compound, system, theory, remark, mean polar displacement of Zr along a [Å], mean polar displacement of Zr along b [Å], mean polar displacement of Zr along c [Å]
perovskite BaZrO3 with 1 Ca for Ba in 8 formula units, "stress-free, space group Pm, pseudocubic axes a ≤ b ≤ c", DFT-LDA, not checked against measurements; includes local shifts around the defects, 0.000, 0.045, 0.023
perovskite-type BaZrO3, "(001) film at +3% biaxial strain, space group Ima2, pseudocubic axes a ≤ b", DFT-LDA, not checked against measurements; functionals disagree on how polar it is; its symmetry isn't settled, 0.035, 0.035, 0.000
8-formula-unit SrZrO3 perovskite supercell with 4 Ca substituted for Sr, "one stress-free SQS supercell, Pm symmetry, apc ≤ bpc ≤ cpc", DFT-LDA, not checked against measurements; the perovskite cell's tilts and polarity may come from its cation order; includes local shifts around the defects, 0.000, 0.007, 0.007
perovskite BaZrO3 with 2 Ca for Ba in 8 formula units, "one quasi-random cell, stress-free, space group Pmm2, pseudocubic axes a ≤ b ≤ c", DFT (PBEsol), not checked against measurements; the perovskite cell's tilts and polarity may come from its cation order; includes local shifts around the defects, 0.000, 0.000, 0.039